Calculated properties

r2SCAN meta-GGA run on orthorhombic MnFe₄ (space group Fmmm) finished: rigidity modulus = 47 GPa, tensile modulus = 123 GPa
RPBE run on tetragonal ZrMoN(001) slab (space group P4/nmm) finished: CO adsorption energy (RPBE) = -0.523 eV
DFT (PBEsol) run on La8V7WO32 (space group P1), (111) surface finished: surface energy = 0.5 J m⁻²
the study of a defect (r2SCAN+rVV10, against HSE06's band edges, with one trapped carrier's self-interaction removed) run on monoclinic (NO₂)AsF₆ (space group C2/m), carbon substitutional on nitrogen (C_N) finished: mid-gap defect formation energy in the most favourable chemical-potential limit = 3.23 eV